| Formula | Space group | System | Theory | Remark | Result |
|---|---|---|---|---|---|
| GaAlN$_2$ | R3m | +2% biaxial strain in the (0001) plane | HSE06@PBE | - | theoretical bandgap 3.6 eV |
| K$_2$Pb$_2$CS | P3m1 | - | PBE | - | enthalpy of formation 0.2 eV atom⁻¹ |
| Y$_3$ScSi$_6$N$_8$O$_6$ | Cm | - | PBE | doubtful: it includes the strain energy of another functional's geometry | enthalpy of formation -2.0 eV atom⁻¹ |
| K$_2$Sr$_8$Si$_3$S$_5$ | Fmm2 | - | r2SCAN | - | maximum first-shell bond length around strontium 3.204 angstrom |
| anti-NiAs-type NbN | - | - | optB88-vdW | - | DOS near E$_F$ (about ±0.2 eV) 0.202 states/eV per atom; ⟨v$_F$⟩ 4.474 10⁵ m/s |
| BaCl$_2$ | Pnma | -1.2% biaxial strain in the (001) plane | HSE06@PBE | - | theoretical bandgap 6.2 eV |
| Te | Pm-3m | -2% uniaxial strain along [110] | PBEsol | - | DOS near E$_F$ (about ±0.2 eV) 0.568 states/eV per atom; ⟨v$_F$⟩ 15.52 10⁵ m/s; uniaxial stress (tension positive) -0.311 GPa |
| Y$_2$ScGaAlN$_5$ | Cm | - | GLLB-SC | - | theoretical bandgap 2.6 eV |